Computed values

According to r²SCAN+rVV10, a (001)-oriented surface of Ba2S4Si (Pnma) has a semilocal electron affinity χ = E_vac − E_C of 1.26 eV and an ionization potential (semilocal DFT) of 4.76 eV. According to r²SCAN+U+rVV10, a (001)-oriented surface of NiO3Te (Pnma) has a semilocal electron affinity χ = E_vac − E_C of 2.83 eV and an ionization potential (semilocal DFT) of 5.73 eV. According to r2SCAN, a (20-5)-oriented surface of Ca2Fe7O11 (C2/m) (remark: about 1.3 eV less on a face of like energy) has a semilocal electron affinity χ = E_vac − E_C of 4.26 eV and an ionization potential (semilocal DFT) of 4.56 eV. According to r²SCAN+rVV10, a (010)-oriented surface of S2Se2TaTl3 (Fmm2) has a semilocal electron affinity χ = E_vac − E_C of 2.96 eV and an ionization potential (semilocal DFT) of 5.17 eV.